## Ge2O3S (C2, monoclinic)
DFT (r2SCAN) results
formation energy: -1.4 eV/atom

## YSeS (P4/nmm)
r²SCAN+rVV10, for the best-conducting or the mean polarisation results
energy of the lowest plasmon for the best-conducting or the mean polarisation: 2.57 eV